{"formula": "FeCs3I3Br2F", "sg": "No. 7", "xc": "hybrid DFT (HSE06)", "magnetization M [μ_B/atom]": 0.00}